DFT results

tetragonal PdNiSi$_2$ (space group P4mm, #99), external pressure of 1.5 GPa by PBEsol → change in volume -0.819 %
Mg2SnGeO6 (space group R3), at 4 GPa by PBEsol → change in volume -2.383 %